When Mn-doped Σ9 (114)[1-10] symmetric tilt grain boundary in bcc Mo (0.84 nm² per solute atom) is calculated with RPBE (remark: only its sign in r2SCAN was checked against measurements), the Rice-Wang embrittlement energy per solute atom, signed negative for embrittlers and positive for cohesion enhancers, solute not redistributed after cleavage is 0.03 eV. When As substituting for Si at the coincidence interface of tetragonal WSi2(110) with Ta-terminated WC-type TaN(0001) (one impurity atom per 0.71 nm², near-coincidence match of 4:9 surface cells, in-plane rotation 0.2°, misfit accommodated by straining TaN 3.1% and 2.3%) is calculated with DFT (PBEsol) (remark: the same calculation in r2SCAN missed its lab check; an idealized interface, with no sites tried inside the TaN; the conductor would break within itself first), the Rice-Wang strengthening energy per solute atom (positive = strengthening, negative = embrittling), solute remaining on the WSi2 surface is -0.54 eV. We ran RPBE on chlorine on Al sites in the Al3Sc(111) / Ta-terminated WC-type TaN(0001) coincidence interface (one impurity atom per 0.87 nm², near-coincidence match of 1:4 surface cells, in-plane rotation 0°, misfit accommodated by straining TaN -1.6% and -1.6%) (remark: the same calculation in r2SCAN missed its lab check; an idealized interface, with no sites tried inside the TaN; the conductor would break within itself first) and found that its Rice-Wang strengthening energy per solute atom (positive = strengthening, negative = embrittling), solute remaining on the Al3Sc surface is -2.73 eV. We ran r2SCAN meta-GGA on Si-site Al at the Σ11 symmetric tilt grain boundary with (113) boundary plane and [1-10] tilt axis in fluorite CoSi2 (0.94 nm² per solute atom) (remark: not checked against measurements; the host has moments that may be an artifact; the fracture surfaces are metastable) and found that its change in Griffith work of interfacial separation per solute atom (Rice-Wang, negative if embrittling), solute at the energetically preferred site on either fracture surface is 0.20 eV, its W_sep(segregated) − W_sep(clean), solute at the lowest-energy site on either fracture surface is 0.03 J/m2 and its energy to transfer the solute from a substitutional site in bulk CoSi2 to its most stable site on either fracture surface is -0.44 eV. When F at the Σ3 (111)[1-10] symmetric tilt grain boundary in fcc Ir (one solute atom per 0.77 nm²) is calculated with r2SCAN meta-GGA (remark: only its sign was checked against measurements), the Rice-Wang embrittlement energy per solute atom, signed negative for embrittlers and positive for cohesion enhancers, solute not redistributed after cleavage is -2.55 eV and the ΔW_sep (solute at its as-cleaved surface site) is -0.53 J/m2. We ran r2SCAN meta-GGA on S on the Al site at the (101)[010] symmetric tilt grain boundary in θ-CuAl2 (0.92 nm² per solute atom) (remark: not checked against measurements; a lower structure of the clean boundary exists) and found that its change in Griffith work of interfacial separation per solute atom (Rice-Wang, negative if embrittling), solute at the energetically preferred site on either fracture surface is -0.85 eV, its W_sep(segregated) − W_sep(clean), solute at the lowest-energy site on either fracture surface is -0.15 J/m2 and its energy to transfer the solute from a substitutional site in bulk CuAl2 to its most stable site on either fracture surface is -1.31 eV. We ran DFT (PBEsol) on K at the Σ7 (321)[-111] symmetric tilt grain boundary in fcc Au (one solute atom per 0.95 nm²) (remark: only its sign in r2SCAN was checked against measurements) and found that its Rice-Wang embrittlement energy per solute atom, signed negative for embrittlers and positive for cohesion enhancers, solute not redistributed after cleavage is -1.63 eV. When S at the coincidence interface of Rh(111) with Ti-terminated TiN(111) (one solute atom per 1.00 nm², matched at 16:13 surface cells, rotated by 13.9°, TiN strained by -0.4% and -0.4%) is calculated with RPBE (remark: the same calculation in r2SCAN missed its lab check; an idealized interface, with no sites tried inside the TiN; the conductor would break within itself first), the Rice-Wang strengthening energy per solute atom (positive = strengthening, negative = embrittling), solute remaining on the TiN surface is -3.87 eV.